DFT results

Q: What does r2SCAN+rVV10 give for AgMnTe4 in C2/m?
A: The minimum silver–tellurium bond distance d_min is 2.71 Å and the minimum manganese–tellurium bond distance d_min is 2.75 Å.